Calculated properties

Compound	Symmetry	System	Theory	Remark	Result	experiment
the gas-phase reaction BiMe3 + NH3 → BiMe2(NH2) + CH4	-	-	CCSD(T)//PBE0-D3(BJ)	not checked against measurements; the barrier from the reactants' complex may be much higher	activation enthalpy at 298 K (one step, from separated reactants) 184.1 kJ/mol	-
monoclinic Ga2O3	-	(V_{O} + C_{O}) complex, charge +1, spin 1/2, on the O site with 3 Ga at a mean 1.91 Å and the O site with 4 Ga at a mean 2.01 Å, about Cs symmetry	r2SCAN on HSE06 geometries	this charge is never the stable one	net spin on all the C atoms 0.83 electrons; net spin on all the Ga atoms 0.02 electrons; net spin on all the O atoms 0.14 electrons	-
Cu at the Σ5 (310)[001] symmetric tilt grain boundary in bcc Mo	-	substituting for Mo, 1.27 solute atoms per nm²	DFT (r2SCAN)	-	shortest Cu-Mo distance 2.54 Å; Bader charge of the Cu solute -0.47 e; expansion normal to the boundary, relative to the clean one -0.04 Å	-
hydroxylated (101) surface of α-cristobalite SiO2, 4.9 OH nm⁻², all single silanols	-	reaction O-H* + Ir(MeCp)(chd) → O-Ir(chd)* + MeCpH (first ligand exchange; chd = 1,3-cyclohexadiene), 1.63 nm² cell	HSE06-D3(BJ)//r2SCAN+rVV10	r2SCAN+rVV10 missed its lab check on barriers	activation barrier (from the adsorbed state) 1.75 eV; transition-state energy (relative to the separated reactants) 0.74 eV; reverse barrier (from the adsorbed products) 0.59 eV; overall barrier (largest rise from any state to a later one, desorption included) 2.58 eV	-
breaking of the Si–O bond by aqueous H3PO4 in a Si(NH2)3-OSiH3 cluster representing silicon oxynitride	-	3 further explicit waters, etchant at 1 mol/L, an alternative to the lowest path found, associative path	ωB97M-V/SMD//B3LYP-D4	this method missed its lab check	Gibbs energy barrier at 25 °C (largest rise from the reactants or any minimum reached first) 116.5 kJ/mol	-
gas-phase reaction TeMe(tBu) → TeMe + tBu	-	-	r2SCAN-D4//PBE0-D3(BJ)	spin-orbit coupling is treated only roughly	bond dissociation enthalpy at 298 K 170.2 kJ/mol	-
reaction [WOF3(OH)(H2O)] + HF ⇌ [WOF4(H2O)] + H2O in aqueous solution	-	-	LC-ωPBE-D3(BJ)/SMD//B3LYP-D4 with no outer waters	not checked against measurements, and ωB97M-V/SMD's mean absolute error on binding constants is 8.1 log units	log10 of the equilibrium constant at 25 °C 2.4	-
CdTe	F-43m	-	DFT-PBEsol	-	lattice constant a 6.489 Å	a = 6.482 Å (zincblende, 298 K)
pristine W(110) compared with an amorphous Si3N4 surface carrying 4.3 NH2 and 4.3 NH groups per nm²	-	initial uptake of MoOF4 after the inhibitor aniline (100 Pa; a layer with a one-molecule gap in each cell wherever it stays), precursor at 10 Pa	transition-state theory on optB88-vdW//r2SCAN+rVV10 (no better than guessing on published processes)	r2SCAN+rVV10 missed its lab check on sticking probabilities; first steps on ideal surfaces, not a film's selectivity; one patch of a glass that a learned potential made; the slab has a lower form; this approach missed its lab check on selectivity; uptake on W(110) may be too high	log10 of the uptake rate on W(110) over that on Si3N4 (250 °C) 0.0; log10 of the uptake rate on W(110) over that on Si3N4 (400 °C) 0.0; log10 of the uptake rate on W(110) over that on Si3N4 (550 °C) 0.0	-
initially bare RuAl(110), after adsorbing 16.0 N per nm²	-	removal of one surface atom as Ru(g), 1.00 nm² cell	RPBE//r2SCAN+rVV10	not checked against measurements; a rebuilt layer, which a real surface needn't reach; an upper bound; r2SCAN+rVV10's magnetism here may be an artefact	removal energy (at the easiest site found, with any ligands taken from the surface) 6.19 eV	-
aqueous oxidation of the Si-H bond of Si(OSiH3)3-H (a cluster model of silicon's native oxide) by H2O2	-	3 further explicit waters, etchant at 1 mol/L, multistep oxidation	PBE0-D3(BJ)/SMD//B3LYP-D4	this method missed its lab check	Gibbs energy of the reactant complex relative to the separated reactants (25 °C) 35.8 kJ/mol; Gibbs energy of the intermediate relative to the separated reactants (adduct, 25 °C) 83.1 kJ/mol; Gibbs energy of the second transition state relative to the separated reactants (H-O forms, Si-H breaks, O-O breaks and H transfer, 25 °C) 105.2 kJ/mol; Gibbs energy of the product complex relative to the separated reactants (25 °C) -422.8 kJ/mol	-
amorphous phase of In-Ga-Zn-O with 3:1:2 cation stoichiometry	-	In atom (neighbours O at 2.12, 2.17, 2.18, 2.22, 2.29 and 2.56 Å; nearest metal Zn at 3.09 Å; 3.07 Å from the defect) at interstitial H (charge 0; as H on metal; nearest metals In at 2.4 Å, Zn at 2.7 Å, Zn at 2.8 Å, Zn at 3.0 Å and In at 3.1 Å)	HSE06 on r2SCAN geometries	a learned potential made the glass; the structure isn't a minimum in HSE06; this method's Ga and In couplings were 30 to 70% too small in two measured radicals; the isotropic part lacks core polarization; this form is never the stable one in HSE06	isotropic ¹¹⁵In hyperfine coupling -27.2 MHz; principal ¹¹⁵In hyperfine value (smallest in size) -26.6 MHz; principal ¹¹⁵In hyperfine value (middle in size) -27.2 MHz; principal ¹¹⁵In hyperfine value (largest in size) -28.0 MHz	-
molybdenum carbide (MoC)	P-6m2, hexagonal	vacancy-assisted Cu migration, on C's site, paired with a vacancy of C	PBEsol on r2SCAN geometries	not checked against measurements	solute-vacancy binding energy (positive if they attract) 0.31 eV	-
amorphous InGaZnO4 generated with a cooling rate of 270 K/ps	-	O atom (bonded to 1 In and 3 Zn; 3.32 Å from the defect) at an O vacancy (charge 0; the missing O was bonded to 1 In, 1 Ga and 2 Zn; nearest metals Ga at 1.5 Å, In at 1.9 Å, Zn at 2.2 Å, Zn at 2.5 Å and In at 3.5 Å)	HSE06 on r2SCAN geometries	such values missed their lab check; a learned potential made the glass	quadrupole coupling C_Q of ¹⁷O 2.88 MHz	-
CH3C(CH)CH3 adsorbate on Rh(111)	-	-	optB88-vdW//rev-vdW-DF2	the same calculation in rev-vdW-DF2 missed its lab check	formation energy (against CH4(g) and H2(g)) 2.44 eV	-
amorphous phase of In-Ga-Zn-O with 2:1:3 cation stoichiometry	-	In atom (with a share of the trapped electrons; neighbours O at 2.08, 2.09, 2.34 and 2.46 Å; nearest metal Ga at 2.62 Å; 2.65 Å from the defect) at interstitial H (charge -1; as a hydroxyl; nearest metals Zn at 2.4 Å, Zn at 2.5 Å, In at 2.6 Å, In at 2.6 Å and In at 2.7 Å)	r2SCAN ΔSCF	not checked against measurements; a learned potential made the glass; metals trap two of the electrons, and in HSE06 such forms are almost never as stable as charge +1; includes a lasting rearrangement of the glass; without the cell's charged background, about 0.2 eV higher per unit of positive charge	core-level In 3d binding-energy shift (relative to its element's mean in the defect-free film) 0.01 eV	-
L21 ScNi2In	-	-	RPBE	-	lattice constant a 6.349 Å	-
antipolar Pbca ZrO2 (100) slab in vacuum (6 cation layers)	-	indexed on a 10.1 × 5.3 × 5.1 Å cell, with 2 HCl taken up on each face per 27 Å² cell	r2SCAN+rVV10	not checked against measurements; sensitive to the arrangement of H; the k-mesh can miss a band edge	ionisation energy (mean of both faces) 8.09 eV; electron affinity (mean of both faces) 4.42 eV; calculated band gap (counting any surface states) 3.7 eV	-
C2H5-covered Al/Rh-terminated RhAl(110)	-	1.01 nm² cell	rev-vdW-DF2	at best metastable in rev-vdW-DF2; a forced packing, past saturation	work function (11.9 per nm²) 3.98 eV; mean Bader charge per adsorbate (11.9 per nm²) -0.42 e	-
O vacancy (V_O) in an MIM stack of monoclinic HfO2(010) with TiN(001) electrodes, 3.7 more O atoms/nm²	-	7.0 Å from the electrode's outer plane at interface 2, in the monoclinic HfO2, at a site bonded to 4 Hf, 9.4×10¹³ per cm²	hybrid DFT (HSE06)	one site in one model; the defect moves or rebonds away from this site; includes another atom's leaving its site; only metastable here	charge state at the electrode's Fermi level 0.00 e; number of Bader electrons that the electrode gains from the defect 0.00; shortest distance across the vacancy, Hf-Hf 3.39 Å	-
pristine TiN (100) facet	-	O atom (bonded to C, and to Ti of the surface) of intact adsorbed butanal, coverage 0.86 per nm²	r2SCAN ΔSCF on r2SCAN+rVV10 geometries	its lab check passed, but had no case like this	core-level O 1s binding energy (from the Fermi level, calibrated to one measured line) 530.53 eV	-
B-doped wurtzite Ga0.75Sc0.25N with B on 8.33% of cation sites	-	stress-free, one quasi-random Ga32Sc12B4N48 cell	DFT-PBEsol	the same calculation in r2SCAN+rVV10 missed its lab check	optical permittivity perpendicular to c 6.18; optical permittivity along c 6.38	-
entrance-channel complex of the gas-phase TiBr4 + H → TiBr3 + HBr abstraction	-	doublet	ωB97X-D3(BJ)	-	entropy at 298 K and 1 bar relative to the separated reactants -55.6 J/(mol K); total Hirshfeld charge on the first reactant's atoms -0.02 e; net spin population on the first reactant's atoms 0.04	-
O on S's site in free-standing monolayer MoSSe (Janus 2H)	-	-	rev-vdW-DF2	-	most stable charge with Fermi level in mid gap 0.00 e	-